Compound & Space group & Case & Method & Remark & Result \\
\hline
Hf$_7$O$_{16}$Sn & P1 & - & r²SCAN & - & formation enthalpy -3.5 eV atom⁻¹ \\
Mn$_3$N & P6$_3$22 & (11-21) surface plane & RPBE & - & adsorption energy of atomic hydrogen at the GGA-RPBE level -0.47 eV; adsorption energy of atomic nitrogen at the GGA-RPBE level -1.50 eV; RPBE adsorption energy difference E$_{ads}$(H) − E$_{ads}$(N) 1.03 eV \\
KAlTe2 & C2/c & - & a fit to the RPA's screening (on r2SCAN's bands) & - & inverse screening length μ 1.11 Å⁻¹ \\
C$_4$GaV$_8$ & C2/m & - & LDA & - & average volume per atom 11 Å³/atom \\
Zr3GeSi & Cmmm & (131) surface & r²SCAN & on (131), next to Zr & adsorption energy ΔE$_{ads}$ of H$_2$O dissociated into neighboring fragments, calculated with r2SCAN -3.00 eV \\
CrB-type BNb & - & (010) surface plane & r²SCAN & on (010), next to Nb & kinetic barrier to dissociation of surface-bound NH$_3$ with the r2SCAN meta-GGA 0.50 eV; adsorption energy ΔE$_{ads}$ of NH$_3$ dissociated into neighboring fragments, calculated with r2SCAN -2.63 eV; r²SCAN transition state energy for dissociative chemisorption of NH$_3$ -0.658 eV \\
N$_6$Ta$_5$ & P6$_3$/mcm & isolated Nb solute atom & r²SCAN & - & ΔH$_{sol}$(Nb) -1.77 eV; Nb dissolution enthalpy under solute-saturated conditions -0.08 eV; volume change per Nb solute atom 0.2 Å³ \\
Ca12Bi7Ge12SbO48 & R-3 & - & r2SCANh & - & average volume per atom 14 Å³/atom \\